Simulation summary

Within revPBE, a (001)-oriented Au$_{3}$Cd$_{2}$ surface [C2/m, #12] (9.5 Å film) is found to have a workfunction of 4.20 eV.
Within DFT (PBE), a (11$\bar{2}$0)-oriented BaHfS$_{3}$ surface [P3m1, #156] (6.7 Å film) is found to have a calculated band-gap energy of 2.06 eV.
The (001) surface of PdSe2 [Pa-3] (6.2 Å film) was studied in r2SCAN meta-GGA, where its ⟨d$_{NN}$⟩ equals 2.468 Å, its vertical distance between the film's topmost and bottommost nuclei equals 4.791 Å and its shortest nearest-neighbor distance equals 2.435 Å.
Within MACE-MPA-0+D3(BJ) (machine-learned potential), Hf$_{2}$S$_{6}$Zr [C2/m, #12] is found to have a ΔH$_{f}$ of -1.68 eV atom⁻¹.